Simulation summary

According to B3LYP-D4/C-PCM, the third intermediate in the aqueous cleavage of the Si-Si bond of SiH3-SiH3 (a cluster model of silicon) by F⁻ (3 further explicit waters, etchant at 1 mol/L, associative path; at this point: with the bond broken and a new group on the center) has a Si-Si distance (bond to the leaving group) of 4.383 Å. According to B3LYP-D4/C-PCM, the second transition state in the aqueous cleavage of the Si-Si bond of Si(GeH3)(SiH3)(OH)-SiH3 (a cluster model of SiGe) by F⁻ (3 further explicit waters, etchant at 1 mol/L, associative path; at this point: Si-Si breaks) has a Si-Si distance (bond to the leaving group) of 3.518 Å and a magnitude of the imaginary frequency of 96 cm-1.